crystal & symmetry & case & functional & remark & result \\
\hline
amorphous HfO2 film surface with an areal OH density of 6.7/nm² & - & reaction O-H* + Hf(OtBu)4 → O-Hf(OtBu)3* + tBuOH (Hf(OtBu)4 = tetrakis(tert-butoxo)hafnium) at a full inhibitor layer of trimethoxy(propyl)silane (bound by Si(nPr)(OMe)3 + H* → SiC5H13O2* + CH4O; 2.5 per nm²), less one molecule per cell,, 1.19 nm² cell & rev-vdW-DF2//r2SCAN+rVV10 & not checked against measurements; one patch of a glass that a learned potential made & ΔEr for forming the adsorbed products from the non-interacting reactants -0.08 eV; reaction energy to the fully separated products, referenced to the separated reactants 0.28 eV \\
graphite cut parallel to the (0001) plane & - & one impact of a neutral 5 eV Ar atom, incident at 60° from the normal, on a line that passes 1.74 Å from C at the top and 1.03 Å from C at the top, slab at 0 K, depths below the host's highest atom, negative above it & r2SCAN molecular dynamics & the total energy wasn't well conserved; one trajectory, not a mean & instantaneous slab kinetic energy (t = 1.3 fs) 0.00 eV; instantaneous slab kinetic energy (t = 15.6 fs) 0.01 eV; instantaneous slab kinetic energy (t = 28.6 fs) 0.02 eV; instantaneous slab kinetic energy (t = 41.6 fs) 0.07 eV; instantaneous slab kinetic energy (t = 57.2 fs) 0.30 eV; instantaneous slab kinetic energy (t = 72.8 fs) 0.47 eV \\
adsorbed cyclo-C(CH3)N(CH3)SiN(CH3) on the (111) surface of iridium & - & - & rev-vdW-DF2 & - & net adsorbate charge (Bader partitioning of the electron density) 0.39 e; work function change upon adsorption at one adsorbate per 1.03 nm² -1.58 eV; harmonic ν_max of the adsorbate 3038 cm^-1 \\
gas-phase reaction In(OSiMe3)3 → In(OSiMe3)2 + OSiMe3 & - & - & PBE0-D3(BJ) & - & length of the In-O bond to the dissociating ligand before dissociation 1.961 angstrom; sum of Wiberg-Mayer bond orders to the leaving ligand 0.78; inverse compliance constant of the breaking bond 312 N/m; sum of Bader atomic charges over the leaving ligand in the reactant -0.63 e; electronic bond dissociation energy without fragment relaxation 369 kJ/mol \\
low-density non-crystalline InGaZnO4 (mass density 5.53 g/cm³) & - & Zn atom (bonded to 3 O and 1 H; to 3 O without the defect; 1.71 Å from the defect) at an O vacancy holding two H (charge 0; as two H on metals; the missing O was bonded to 1 Ga and 2 Zn; nearest metals Zn at 1.7 Å, Ga at 2.2 Å, Zn at 2.6 Å, Zn at 3.3 Å and Ga at 3.7 Å) & HSE06 on r2SCAN geometries & such values missed their lab check; a learned potential made the glass; includes a lasting rearrangement of the glass & electric quadrupole interaction constant C_Q(⁶⁷Zn) -10.6 MHz \\
one In atom on a free-standing 1H-MoSe2 monolayer with a top-bottom Se vacancy pair at the closest possible separation & - & - & RPBE on r2SCAN+rVV10 geometries & the same calculation in r2SCAN+rVV10 missed its lab check & maximum binding energy over all sites, relative to the free atom (positive = bound) 1.62 eV; most favorable site energy, adatom on the perfect sheet as reference -1.14 eV \\
a single Ir adatom on Co(0001) under 3% of biaxial tension & - & - & r2SCAN+rVV10 & this method missed its lab check on metal adatoms & adatom adsorption energy E_ads (gas-phase atom as zero, negative if bound) -5.972 eV \\
Al0.67Sc0.33N in the flat-layer P6_3/mmc-type hexagonal structure (planarity imposed), 8.33% of cation sites occupied by Y & - & clamped to the wurtzite phase's (0001) plane at +2% biaxial strain, one quasi-random Al28Sc16Y4N48 cell & r2SCAN+rVV10 & - & cell volume normalized per cation site 22.34 Å3; c/a 1.321; average in-plane stress (positive = tensile, negative = compressive) -11.6 GPa \\
diamond cubic elemental silicon & Fd-3m, no. 227 & N_i–Sb_Si pair, net spin 0 μB at charge +2 and 1 μB at charge +1 & DD-r2SCAN & such values missed their lab check & emission linewidth at 0 K for electron capture by the +2 charge state 0.05 eV \\
β-Si3N4(0001) with 6.0 NH2 and 6.0 NH per nm² & - & reaction Hf-N-H* + WF6 → Hf-N-WF5* + HF (next cycle's ligand exchange; following N-H* + HfCl4 → N-HfCl3* + HCl and then N-HfCl3* + NH3 → N-HfCl2(NH2)* + HCl and then N-HfCl2(NH2)* + NH3 → N-HfCl(NH2)2* + HCl and then N-HfCl(NH2)2* + NH3 → N-Hf(NH2)3* + HCl; the grafted Hf is bonded to one N and two NH2 of the surface), 1.50 nm² cell & rev-vdW-DF2//r2SCAN+rVV10 & not checked against measurements & ΔE_ads before reaction (negative if bound) -1.43 eV \\
surface reaction HCOOH_ads → COOH_ads + H_ads on Mo(110) with 2.7 × 10¹⁴ cm⁻² of preadsorbed CH2CHCH2 & - & 1.12 nm² cell & optB88-vdW//rev-vdW-DF2 & the same calculation in rev-vdW-DF2 missed its lab check on clean surfaces' barriers & transition-state energy relative to the adsorbed reactant 0.29 eV; transition-state energy relative to the separately adsorbed products 0.95 eV; TS energy shift, covered minus clean surface, gas-referenced 0.10 eV \\
the gas-phase reaction ZnMe2 + H2S → ZnMe(SH) + CH4 & - & - & ωB97M-V//PBE0-D3(BJ) & not checked against measurements & reaction enthalpy change, ΔH_rxn (298 K) -109.5 kJ/mol; Gibbs free energy of reaction at 298 K and 1 bar -110 kJ/mol; Gibbs free energy of reaction at 500 K and 1 bar -110 kJ/mol; Gibbs free energy of reaction at 700 K and 1 bar -110 kJ/mol \\